Crystal & Case & Functional & Remark & Result \\
\hline
4H-silicon carbide & S substituting for C complexed with the Si vacancy, 4H polytype, charge 0, spin 1, on the hexagonal site of C and the hexagonal site of Si, about Cs symmetry, nucleus: S with 3 Si at 2.16 to 2.17 Å, part of the defect, 3.04 Å from the atom with the most spin & DFT-HSE06 & - & quadrupole coupling eQVzz/h of ³³S 11.8 MHz; field-gradient asymmetry η 0.05; net spin on the atom (in its Voronoi cell) 0.023 electrons; net s spin on the atom (in its PAW sphere) -0.003 electrons; net p spin on the atom (in its PAW sphere) 0.004 electrons; net d spin on the atom (in its PAW sphere) 0.005 electrons \\
low quartz (silica) & Ga substituting for Si complexed with S substituting for O, charge +2, spin 1/2, about C1 symmetry, nucleus: S with 1 O at 1.58 Å and 1 Si at 2.35 Å, part of the defect and with the most spin & PBEsol on HSE06 geometries & the sign means little, as η is near 1 & quadrupole coupling eQVzz/h of ³³S -36.3 MHz \\